Sb3Cl14Br [I4/m] by HSE06 → theoretical smallest valence-to-conduction band gap at the same k-point 1.345 eV
stibnite Sb2S3 [Pnma, No. 62] by sX-LDA → theoretical smallest valence-to-conduction band gap at the same k-point 1.603 eV [measured: smallest direct gap = 1.72 eV (single crystal, direct, optical absorption)]
ordered Sn0.2Ge0.8Te [Cm, No. 8], -1% axial strain in the [100] direction by PBE0@PBE (remark: doubtful) → theoretical smallest valence-to-conduction band gap at the same k-point 0.913 eV
In2Al2PAs3 [P3m1, No. 156] by HSE06 → theoretical smallest valence-to-conduction band gap at the same k-point 1.294 eV
Cd2Sn2SiO8 [C2/m, No. 12], pressurized to 5 GPa by BEEF-vdW → theoretical smallest valence-to-conduction band gap at the same k-point 1.242 eV
PbHgSSe [Cm] by HSE06 → theoretical smallest valence-to-conduction band gap at the same k-point 1.513 eV
RbMnBi [P4/nmm, No. 129] by rev-vdW-DF2 → theoretical smallest valence-to-conduction band gap at the same k-point 0.498 eV
Pb3Hg2S4Te [Imm2, No. 44], keeping the Cd3Hg2S4Te lattice by PBEsol → theoretical smallest valence-to-conduction band gap at the same k-point 0.476 eV
GeSi8C [Cm, No. 8] by GAM (remark: doubtful: the gap is so narrow that the bands may be crossed or inverted) → theoretical smallest valence-to-conduction band gap at the same k-point 0.180 eV
LiNbO3-type ZnSnO3 [R3c, No. 161] by HSE06 → theoretical smallest valence-to-conduction band gap at the same k-point 3.030 eV [measured: band gap = 3.4 eV]
C6H6BrN [P21/m, No. 11], pressurized to 3 GPa by rVV10 → theoretical smallest valence-to-conduction band gap at the same k-point 3.497 eV
UCdO4 [R-3m, No. 166] by DD-RSH-CAM → theoretical smallest valence-to-conduction band gap at the same k-point 4.821 eV
Ga4Al2P3As3 [Pm] by r2SCAN+D3(BJ) → theoretical smallest valence-to-conduction band gap at the same k-point 1.706 eV
Pb2HgZnSe4 [Pm] by B1WC → theoretical smallest valence-to-conduction band gap at the same k-point 2.092 eV
C2H3AgClN [P21/m, No. 11], pressurized to 1.5 GPa by HSE06+D3 → theoretical smallest valence-to-conduction band gap at the same k-point 4.455 eV
CdHg2Zn3Se6 [Pmm2] by vdW-DF-cx → theoretical smallest valence-to-conduction band gap at the same k-point 0.307 eV